Within HSE, a (10-11) film of PtAg2 (about 11 Å thick ({511} on the underlying cubic axes)) is found to have a density of states within about 0.2 eV of the Fermi level of 0.293 states/eV per atom.